- V3NaCs2F12 (space group R-3): HSE calculated energy band gap 3.31 eV